DFT results

crystal & symmetry & system & method & valence band maximum below the vacuum level [eV] \\
\hline
zinc-blende MgSe & F-43m & (110) surface, 10.5 Å film & DFT-PBEsol & 6.21 \\